Calculated properties

At the rev-vdW-DF2//r2SCAN+rVV10 level, the reaction AsH2C(CH3)3(g) → AsHC(CH3)3* + H* (dissociative adsorption) at the two atoms of one dimer (bare Ge and bare Ge) on clean Ge(001)-2×1 (2.56 nm² cell) (remark: r2SCAN+rVV10 missed its lab check on barriers) shows a ΔE‡ (from the adsorbed state) of 0.70 eV, an apparent barrier referenced to separated reactants of -0.32 eV and a backward reaction barrier of 1.19 eV.
At the optB88-vdW//r2SCAN+rVV10 level, the reaction Si-H* + SiMe3(NMe2) → Si-SiMe3* + HNMe2 (SiMe3(NMe2) = (dimethylamino)trimethylsilane) on hydrogen-terminated 4H-SiC(0001) surface with one H bonded to each topmost Si (0.98 nm² cell) (remark: r2SCAN+rVV10 missed its lab check on barriers; on the hexagonally stacked one of this polytype's two terraces) shows a barrier height measured from the adsorbed state of 2.68 eV and a transition-state energy referenced to the reactants at infinite separation of 2.10 eV.
At the rev-vdW-DF2//r2SCAN+rVV10 level, the reaction GeH2* → Ge* + H2(g) (elimination from an adsorbed fragment; the group's H leaves with one of its own H atoms) bridging the two atoms of one dimer (Ge and Ge) on otherwise clean Si(001)-(2×1) with a Ge top layer (2.36 nm² cell) (remark: not checked against measurements; the surface rearranged as it relaxed) shows a forward activation energy of 0.90 eV and a ΔE‡_rev (adsorbed products) of 0.67 eV.
According to RPBE//r2SCAN+rVV10, the etch step Br2(g) → Br (on 1 Ga) + Br (on 1 N) (Br2 breaking its Br-Br bond) on bare GaN(10-10) (0.99 nm² cell) (remark: not checked against measurements; a lower path may exist) has a barrier height ΔE‡ above the adsorbed pre-reaction complex of 0.20 eV, a ΔE‡ measured from the separated reactants of -0.47 eV and a ΔE‡_rev of 0.64 eV.
At the ωB97M-V//r2SCAN+rVV10 level, the reaction O-H* + Hf(NO3)4 → O-Hf(NO3)3* + HNO3 on a-Al$_2$O$_3$ (7.2 OH/nm²) (1.11 nm² cell) (remark: r2SCAN+rVV10 missed its lab check on barriers; includes a surface proton's move; one patch of a glass that a learned potential made; other bonds change too; the slab has a lower form) shows a barrier height measured from the adsorbed state of 1.11 eV.
At the rev-vdW-DF2//r2SCAN+rVV10 level, the reaction GeH4(g) + Cl* → H* + GeH3Cl(g) (exchange with a surface group; the two bonds swap partners) at a surface Si atom that is rebonded to a step on Cl-covered Si(001)-2×1 with rebonded SB steps (4.73 nm² cell) (remark: not checked against measurements) shows a ΔE‡ (from the adsorbed state) of 1.50 eV, an apparent barrier referenced to separated reactants of 1.28 eV, a ΔE‡_rev (adsorbed products) of 1.15 eV and an energetic span of the reaction path, desorption included (largest rise from any state to a later one) of 1.50 eV.
At the ωB97M-V//r2SCAN+rVV10 level, the reaction O-H* + SiH3(NSi2H6) → O-SiH2(NSi2H6)* + H2 (first ligand exchange) on a-SiO$_2$ with 4.1 OH/nm² (1.45 nm² cell) (remark: r2SCAN+rVV10 missed its lab check on barriers; one patch of a glass that a learned potential made) shows a ΔE‡ (from the adsorbed state) of 1.74 eV, an apparent barrier referenced to separated reactants of 0.96 eV, a ΔE‡_rev (adsorbed products) of 2.39 eV and an energetic span of the reaction path, desorption included (largest rise from any state to a later one) of 1.74 eV.
According to optB88-vdW//r2SCAN+rVV10, the reaction AlH3(NMe3) → AlH3* + NMe3 (AlH3(NMe3) = trihydrido(trimethylamine)aluminium) on amorphous Si$_3$N$_4$ film surface with NH$_2$ and NH site densities of 4.3 and 4.3 nm⁻², respectively (1.16 nm² cell) (remark: r2SCAN+rVV10 missed its lab check on barriers; its edge-sharing tetrahedra may be unusually reactive; one patch of a glass that a learned potential made; the saddle may be that of another motion; the slab has a lower form) has a barrier height measured from the adsorbed state of 0.38 eV and a transition-state energy referenced to the reactants at infinite separation of -0.77 eV.
According to r2SCAN+rVV10, the reaction Mg(C5H5)2(g) + H* → MgC5H5* + C5H6(g) (exchange with a surface group; the molecule's C atom bonds to the surface group's H atom, and the rest of the molecule stays on the surface) at a surface Ga atom on H-covered Al0.25Ga0.75N(0001) (H on three top atoms in four, 1.04 nm² cell) (remark: not checked against measurements; a higher saddle may lie on the way; a lower path may exist; crowded by its periodic images; one random arrangement of the alloy; other bonds change too) has an activation energy relative to the initial point of the path of 1.09 eV, an apparent barrier referenced to separated reactants of -0.01 eV and a ΔE‡_rev (adsorbed products) of 0.14 eV.
At the RPBE//r2SCAN+rVV10 level, the ligand transfer F* + SiHCl(CH3)2 → Cl* + SiHF(CH3)2, which hands Cl to a top Zn atom (originally bonded to 4 F and 1 O) on fluorinated wurtzite ZnO(10$\bar{1}$0) with 11.9 F/nm² (1.34 nm² cell) (remark: r2SCAN+rVV10 missed its lab check on barriers; a lower path may exist; the surface is metastable, as it has a lower form) shows a barrier height measured from the adsorbed state of 0.60 eV, an energy of the TS referenced to the separated reactants of 1.09 eV, a barrier for the reverse step, starting from the adsorbed products of 0.73 eV and an effective barrier including desorption, defined as the largest rise from any state to a later state of 1.09 eV.
At the r2SCAN+rVV10 level, the reaction Ru(EtCp)(dmpd) → C14H19Ru* + H* (by C-H scission, with the H going to the surface's N; Ru(EtCp)(dmpd) = (2,4-dimethylpentadienyl)(ethylcyclopentadienyl)ruthenium) on bare TiN(100) (1.16 nm² cell) (remark: this method missed its lab check on barriers) shows a barrier height measured from the adsorbed state of 1.10 eV and a transition-state energy referenced to the reactants at infinite separation of -0.08 eV.
According to r2SCAN+rVV10, the reaction H(g) + H* → H2(g) (abstraction by a radical) at a surface P atom on InP(001)-2×2:H (one H on each dimer, 1.39 nm² cell) (remark: this method missed its lab check on barriers; no saddle was found) has an activation energy relative to the initial point of the path of 0.00 eV and an energetic span of the reaction path, desorption included (largest rise from any state to a later one) of 0.08 eV.
According to r2SCAN+rVV10, the reaction O-H* + SiMe3(NMe2) → O-SiMe3* + HNMe2 (first ligand exchange) on hydroxylated monoclinic HfO2(-111), with 2.3 terminal OH and 2.3 bridging OH per nm² (1.31 nm² cell) (remark: this method missed its lab check on barriers; other bonds change too; the barrier may be largely the molecule's release from another site) has a ΔE‡ (from the adsorbed state) of 0.75 eV, an apparent barrier referenced to separated reactants of -0.51 eV, a ΔE‡_rev (adsorbed products) of 1.00 eV and an energetic span of the reaction path, desorption included (largest rise from any state to a later one) of 0.75 eV.
At the rev-vdW-DF2//r2SCAN+rVV10 level, the reaction SiH4(g) → SiH3* + H* (dissociative adsorption; SiH3 goes to the P atom and H to the Ga atom) at the two atoms of one dimer (bare Ga and bare P) on mixed-dimer (2×4) reconstruction of clean GaP(001) (2.36 nm² cell) (remark: r2SCAN+rVV10 missed its lab check on barriers) shows a ΔE‡ (from the adsorbed state) of 0.67 eV, an apparent barrier referenced to separated reactants of 0.48 eV, a backward reaction barrier of 1.23 eV and an energetic span of the reaction path (largest rise from any state to a later one) of 0.67 eV.
According to HSE06-D3(BJ)//r2SCAN+rVV10, the reaction MoO2Cl* + H2 → (MoO2Cl·H2)* (with its H-H bond parted) on hydroxylated monoclinic ZrO2(-111), with 4.5 bridging OH per nm², carrying the product of O-H* + MoO2Cl2 → O-MoO2Cl* + HCl (1.33 nm² cell) (remark: not checked against measurements; the precursor's own reaction is doubtful) has a barrier height measured from the adsorbed state of 1.71 eV and a transition-state energy referenced to the reactants at infinite separation of 1.51 eV.
At the rev-vdW-DF2//r2SCAN+rVV10 level, the reaction Mo(NMe2)4 → C8H23MoN4* + H* (by C-H scission; Mo(NMe2)4 = tetrakis(dimethylamido)molybdenum) at a full inhibitor layer of acetic acid (bound by AcOH → C2H3O* + O* + ½ H2; 3.9 per nm²) on bare (110) face of molybdenum (1.54 nm² cell) (remark: not checked against measurements; an unconfirmed saddle; the adsorbed precursor is ionized, so this holds only at about one per cell) shows a barrier height measured from the adsorbed state of 1.29 eV.
According to r2SCAN on r2SCAN+rVV10 geometries, the reaction Si-O + H2O → Si-OH + H-O of one molecule with one Si-O bond in amorphous ZrSiO$_4$ network (at one 1.58 Å bond picked as typical, with the attacked Si bonded to 4 O, and the leaving O to 1 Si and 1 Zr at an angle of 140° to the bond) (remark: barely checked against measurements; a learned potential made the glass; other bonds change too; probably about 0.2 eV too low, to judge by coupled cluster on molecules; the search is unsure in glasses with a metal; includes the molecule's move from another atom, where it may react more easily; the attacked bond doesn't fully break) has an activation energy relative to the molecule's lowest-energy state next to the bond of 2.14 eV.
According to RPBE//r2SCAN+rVV10, the reaction CH3* + H* → CH4(g) (recombinative desorption) at two bonded surface atoms (Ga-CH3 and As-H) on otherwise clean (110)-oriented GaAs surface (1.35 nm² cell) (remark: r2SCAN+rVV10 missed its lab check on barriers; a higher saddle may lie on the way) has a forward activation energy of 1.48 eV and a ΔE‡_rev (adsorbed products) of 2.03 eV.
According to RPBE//r2SCAN+rVV10, the reaction Ge2H6(g) + H* → GeH3* + GeH4(g) (exchange with a surface group; the two bonds swap partners) at a surface Si atom on H-covered Si(001)-2×1, with one P atom just under the site (2.36 nm² cell) (remark: not checked against measurements; a lower path may exist; its electronic state is in doubt) has a ΔE‡ (from the adsorbed state) of 1.81 eV, an apparent barrier referenced to separated reactants of 2.18 eV, a ΔE‡_rev (adsorbed products) of 1.89 eV and an energetic span of the reaction path, desorption included (largest rise from any state to a later one) of 2.18 eV.
At the rev-vdW-DF2//r2SCAN+rVV10 level, the reaction Mo(CO)6 → Mo(CO)5* + CO on Cu2O(100) with 5.6 bridging OH per nm² (a model of copper's native oxide) (1.43 nm² cell) (remark: r2SCAN+rVV10 missed its lab check on barriers) shows a barrier height measured from the adsorbed state of 1.09 eV and a transition-state energy referenced to the reactants at infinite separation of 0.70 eV.
At the ωB97M-V//r2SCAN+rVV10 level, the ligand transfer F* + Hacac → acac* + HF, which hands acac to the added Al atom (originally bonded to 5 F) on α-AlF3(01-12) with one added AlF3 unit (1.92 nm² cell) (remark: r2SCAN+rVV10 missed its lab check on barriers; a higher saddle may lie on the way; a lower path may exist; the barrier may be largely the molecule's release from another site; the saddle may be that of another motion) shows a barrier height measured from the adsorbed state of 1.79 eV, an energy of the TS referenced to the separated reactants of -0.50 eV, a barrier for the reverse step, starting from the adsorbed products of 1.01 eV and an effective barrier including desorption, defined as the largest rise from any state to a later state of 1.79 eV.
At the RPBE//r2SCAN+rVV10 level, the etch step *AlH + *H → AlH2(g) (the Al is an adatom, and takes H from the terrace) on Al(111) at a terrace loading of 3.6 H/nm² (1.10 nm² cell) (remark: not checked against measurements) shows a forward activation energy, relative to the initial state (IS) of 0.12 eV and a barrier for the reverse step, starting from the adsorbed products of 0.78 eV.
According to r2SCAN on r2SCAN+rVV10 geometries, the reaction Si-N + H2O → Si-OH + H-N of one molecule with one Si-N bond in SiOCN (amorphous, 11 at% H, model formula Si$_{40}$O$_{40}$N$_{18}$C$_{10}$H$_{14}$) (mean over 3 typical bonds) (remark: barely checked against measurements; the glass is a bond-switching model; probably about 0.2 eV too low, to judge by coupled cluster on molecules; at some sites the attacked bond doesn't fully break; at some sites a higher saddle may lie on the way) has an activation energy relative to the molecule's lowest-energy state next to the bond of 1.96 eV.